First-principles data

## FeO3Sc (P63/mmc, No. 194)
r²SCAN+U and HSE06 results
optical permittivity ε_opt: 4.68
ionic dielectric constant: 19.8
real part of the refractive index: 2.16
birefringence: 0.027
reflectance in the transparent region below the gap: 0.135
clamped-ion polarisability: 7.42 Å³ per formula unit